LiMgPdSn (F-43m) | LDA | electronic DOS in a window of about ±0.2 eV centered on the Fermi energy: 0.268 states/eV per atom | average band velocity magnitude at EF: 9.719 10⁵ m/s
Ni₆In₂BiSb (Pmm2) | SCAN | electronic DOS in a window of about ±0.2 eV centered on the Fermi energy: 0.556 states/eV per atom
Fe2Pd3 (I4/mmm) | PBEsol | electronic DOS in a window of about ±0.2 eV centered on the Fermi energy: 0.999 states/eV per atom | degree of spin polarisation around EF: -73.54 % | maximum site-projected spin moment: 3.251 Bohr magnetons
MnCoNi₆ (R3̄m), at 16 GPa | LDA | electronic DOS in a window of about ±0.2 eV centered on the Fermi energy: 1.452 states/eV per atom | degree of spin polarisation around EF: -15.49 % | maximum site-projected spin moment: 2.568 Bohr magnetons
Hf₄WC₅ (R3̄m), +1% biaxial strain in the (0001) plane | PBE | electronic DOS in a window of about ±0.2 eV centered on the Fermi energy: 0.199 states/eV per atom
C15 Laves phase BaPd₂ (Fd3̄m), +2.4% biaxial strain in the (001) plane | PBEsol (remark: doubtful) | electronic DOS in a window of about ±0.2 eV centered on the Fermi energy: 0.228 states/eV per atom
half-Heusler MgNiBi (F-43m) | optB86b-vdW | electronic DOS in a window of about ±0.2 eV centered on the Fermi energy: 0.488 states/eV per atom | average band velocity magnitude at EF: 6.623 10⁵ m/s
TaWMo₃P₅ (P3m1) | PBEsol | electronic DOS in a window of about ±0.2 eV centered on the Fermi energy: 0.394 states/eV per atom
TiCrRu₂N₄ (P3m1), at 2.5 GPa | WC | electronic DOS in a window of about ±0.2 eV centered on the Fermi energy: 0.643 states/eV per atom
Zr₂FeBiTe₂ (P4̄m2), +3% biaxial strain in the (001) plane | r²SCAN | electronic DOS in a window of about ±0.2 eV centered on the Fermi energy: 0.452 states/eV per atom | degree of spin polarisation around EF: -28.16 % | maximum site-projected spin moment: 2.863 Bohr magnetons
Fe₄Co (Fmmm), +2% uniaxial strain along [010] | PBE (remark: doubtful) | electronic DOS in a window of about ±0.2 eV centered on the Fermi energy: 0.803 states/eV per atom
RuNiCu (Fmm2), on the lattice of CoNiCu | PBE | electronic DOS in a window of about ±0.2 eV centered on the Fermi energy: 1.230 states/eV per atom | average band velocity magnitude at EF: 2.910 10⁵ m/s
Co₅Pt₂Cu (P3m1) | PBE | electronic DOS in a window of about ±0.2 eV centered on the Fermi energy: 0.866 states/eV per atom | degree of spin polarisation around EF: -60.57 % | maximum site-projected spin moment: 1.885 Bohr magnetons
CuAlAsCl (R3m) | PBE+D3(BJ) (remark: doubtful) | electronic DOS in a window of about ±0.2 eV centered on the Fermi energy: 0.176 states/eV per atom | average band velocity magnitude at EF: 8.172 10⁵ m/s
Ta (Fm3̄m) | SCAN | electronic DOS in a window of about ±0.2 eV centered on the Fermi energy: 1.128 states/eV per atom | average band velocity magnitude at EF: 6.051 10⁵ m/s
ZrTa₂NbN₄ (Cmmm) | rSCAN | electronic DOS in a window of about ±0.2 eV centered on the Fermi energy: 0.372 states/eV per atom
WTiSi (Cmcm) | PBEsol | electronic DOS in a window of about ±0.2 eV centered on the Fermi energy: 0.746 states/eV per atom
ScTaGa₂ (Pmm2) | PBEsol | electronic DOS in a window of about ±0.2 eV centered on the Fermi energy: 0.707 states/eV per atom | average band velocity magnitude at EF: 3.079 10⁵ m/s
NbP (P6₃/mmc) | PW91 | electronic DOS in a window of about ±0.2 eV centered on the Fermi energy: 0.669 states/eV per atom | average band velocity magnitude at EF: 3.539 10⁵ m/s
Pt₂GeSi (P2₁/m) | SCAN | electronic DOS in a window of about ±0.2 eV centered on the Fermi energy: 0.222 states/eV per atom
C15 MgZn₂ | r²SCAN | electronic DOS in a window of about ±0.2 eV centered on the Fermi energy: 0.215 states/eV per atom
TaNbSSe₃ (P3m1) | PBE+D3(BJ) | electronic DOS in a window of about ±0.2 eV centered on the Fermi energy: 0.852 states/eV per atom
Ta₂CrC₃ (Immm) | RPBE | electronic DOS in a window of about ±0.2 eV centered on the Fermi energy: 0.299 states/eV per atom | degree of spin polarisation around EF: 7.93 % | maximum site-projected spin moment: 2.212 Bohr magnetons
Li₂ScTa (Pmm2), +1.5% uniaxial strain along [100] | PBE (remark: doubtful: the average over energy may be far from the value at the Fermi level itself, and can even change the other way) | electronic DOS in a window of about ±0.2 eV centered on the Fermi energy: 0.735 states/eV per atom